CsSn4O8 [I4/m] was studied in r²SCAN, where its unscreened plasma energy of the conduction electrons equals 2.46 eV, its lowest bare plasma energy over all polarisations equals 1.89 eV, its lowest plasmon excitation energy equals 1.68 eV, its onset of interband transitions equals 5.20 eV, its transparency window width above the plasmon energy equals 3.52 eV and its solar energy absorption of an opaque layer equals 70 %. Within r²SCAN, Y₃Co₄Al₁₂ [P6₃/mmc] is found to have an unscreened plasma energy of the conduction electrons of 2.03 eV, a lowest bare plasma energy over all polarisations of 1.91 eV, a lowest plasmon excitation energy of 16.39 eV, a solar energy absorption of an opaque layer of 46 %, a T_vis of a 10 nm film of 19 % and a spectral extent of optical hyperbolicity of 0.00 eV. Within r²SCAN, CaNiIn₂ [Cmcm] is found to have an unscreened plasma energy of the conduction electrons of 4.64 eV, a lowest bare plasma energy over all polarisations of 3.68 eV, a lowest plasmon excitation energy of 11.94 eV, a solar energy absorption of an opaque layer of 41 %, a T_vis of a 10 nm film of 26 % and a spectral extent of optical hyperbolicity of 0.00 eV. BaAg₂Ge₂ [I4/mmm] was studied in r²SCAN, where its unscreened plasma energy of the conduction electrons equals 5.16 eV, its lowest bare plasma energy over all polarisations equals 4.63 eV, its lowest plasmon excitation energy equals 11.38 eV, its solar energy absorption of an opaque layer equals 48 %, its T_vis of a 10 nm film equals 37 % and its spectral extent of optical hyperbolicity equals 0.00 eV. Pd₂Au₆Bi [C2/m] was studied in r²SCAN, where its unscreened plasma energy of the conduction electrons equals 5.08 eV, its lowest bare plasma energy over all polarisations equals 4.34 eV, its −ε′/ε″ (633 nm) equals 0.56, its solar energy absorption of an opaque layer equals 32 %, its T_vis of a 10 nm film equals 28 % and its spectral extent of optical hyperbolicity equals 0.00 eV. Sr₂Ag₃ [Cmcm] was studied in r²SCAN, where its unscreened plasma energy of the conduction electrons equals 4.21 eV, its lowest bare plasma energy over all polarisations equals 3.61 eV, its lowest plasmon excitation energy equals 4.32 eV, its transparency window width above the plasmon energy equals 0.00 eV, its −ε′/ε″ (633 nm) equals 0.73 and its solar energy absorption of an opaque layer equals 34 %. PdCuZnGa [F4̄3m] was studied in r²SCAN, where its unscreened plasma energy of the conduction electrons equals 8.83 eV, its lowest plasmon excitation energy equals 2.29 eV, its transparency window width above the plasmon energy equals 0.00 eV, its −ε′/ε″ (633 nm) equals 5.9, its solar energy absorption of an opaque layer equals 22 % and its T_vis of a 10 nm film equals 66 %. Within r²SCAN, SrYAu [P4/nmm] is found to have an unscreened plasma energy of the conduction electrons of 2.77 eV, a lowest bare plasma energy over all polarisations of 1.90 eV, a lowest plasmon excitation energy of 6.12 eV, a −ε′/ε″ (633 nm) of 0.28, a solar energy absorption of an opaque layer of 50 % and a T_vis of a 10 nm film of 43 %.